DFT results

compound	symmetry	system	theory	remark	result
Hf3ZrS8	R-3m	+2.4% uniaxial strain along [1-100]	optB88-vdW	-	hole mass (harmonic mean over directions) 0.353 m_e
hexagonal ordered W0.25Mo0.75Se2	P-6m2	-	GFN1-xTB (tight binding)	doubtful: it relaxed to a cell whose proportions differ from the given one's by over 8%	hole mass (harmonic mean over directions) 0.818 m_e
monoclinic C7H8N4S	P21	at p = 1 GPa	TM	-	hole mass (harmonic mean over directions) 3.631 m_e
Mg2HgCdTe4	P3m1	-	WC	-	hole mass (harmonic mean over directions) 0.189 m_e
Cd3HgS4	Pmm2	-	DFT-r2SCAN	-	hole mass (harmonic mean over directions) 0.307 m_e
tetragonal Ca3SiO5	I4/mcm	-	DFT-r2SCAN	doubtful	hole mass (harmonic mean over directions) 1.287 m_e
trigonal AlBN2	P3m1	-	DFT-PBEsol	-	hole mass (harmonic mean over directions) 0.836 m_e; shear modulus (Hill average) 141.8 GPa; Young's modulus (Hill average) 358.5 GPa; elastic constant C11 435.8 GPa; elastic constant C12 162.2 GPa
triclinic Zn2Cd3Hg3Se2Te6	P1	-	DFT-r2SCAN	-	hole mass (harmonic mean over directions) 0.135 m_e